DFT results

* fluorinated monoclinic HfO2(-111), with 18.3 F per nm², surface F atom (bonded to 2 Hf; 3.1 Å below the adsorbate-free surface's top heavy atom) beside intact adsorbed SiMe3(OMe), coverage 0.76 per nm²: r2SCAN+rVV10 (remark: the surface is metastable, as it has a lower form; a bond of the surface opens) smallest bond length d(F–Hf) 2.05 Å, largest bond length d(F–Hf) 2.08 Å